Calculated properties

Si on Hf's site near the interface of monoclinic HfO2(001) on amorphous SiO2, 5.8 Å into the monoclinic HfO2 from interface 1, at a site bonded to 7 O, Fermi level at the VBM of monoclinic HfO2, against Si and hcp Hf | HISS (remark: one site in one model; includes a wider rearrangement of the stack; a hybrid's energy for a metal is a doubtful reference; not checked against measurements) | formation energy (charge +2) 1.61 eV